monoclinic HfO$_{2}$ (P2$_{1}$/c, monoclinic), arsenic interstitial migration, 3+ charge state by DFT-r2SCAN -> migration barrier (along [1 0 1]) 3.31 eV, upper bound on the migration barrier (in all three dimensions) 3.48 eV
BN (P63/mmc), Sb migration by the interstitial mechanism, hexagonal, charge -1 by DFT-r2SCAN (remark: The lowest form's or the saddle's largest moves, in the smaller cell and then in HSE06, add up to over 0.8 Å, so HSE06's value is less sure) -> migration barrier (within the (0 0 1) plane) 0.02 eV